We ran HSE06 ΔSCF on r2SCAN+rVV10 geometries on an F atom (bonded to Xe, and to Hf of the surface) of intact adsorbed XeF2 on hydroxylated monoclinic HfO2(001), with 7.6 bridging OH per nm² (coverage 0.95 per nm²) (remark: its lab check passed, but had no case like this; at best metastable, as a reacted form is lower; less sure, as electrons probably drifted into a level that the hole pulls down) and found that its core-level F 1s binding energy (from the vacuum level of the adsorbate-free surface, calibrated to one measured line) is 690.63 eV.
We ran r2SCAN ΔSCF on r2SCAN+rVV10 geometries on an F atom (in F4S, which has no bond to the surface; bonded to S; one of 2 alike) of reacted SF6 (split into F4S (with no bond to the surface) and 2 × F (on Ti)) on TiN(111) with a complete NH monolayer at the would-be N positions (coverage 1.08 per nm²) (remark: its lab check passed, but had no case like this; an idealized termination; other products may be lower; a charge-transfer final state, so the main line may lie higher) and found that its core-level F 1s binding energy (from the Fermi level, calibrated to one measured line) is 687.65 eV.